First-principles data

## orthorhombic YMg$_2$Zn$_4$ intermetallic (Immm, no. 71)
r²SCAN results
bulk modulus K: 61 GPa

## orthorhombic Ca$_3$Mg$_4$Ga$_4$ intermetallic (Immm, no. 71)
r²SCAN results
bulk modulus K: 44 GPa

## trigonal Bi$_2$Sr$_5$Te$_2$S$_6$ (P$\bar{3}$m1, no. 164)
r2SCAN+rVV10 results
bulk modulus K: 40 GPa

## monoclinic Ba$_2$Mg$_3$Zn$_2$ intermetallic (C2/m, no. 12)
r²SCAN results
bulk modulus K: 26 GPa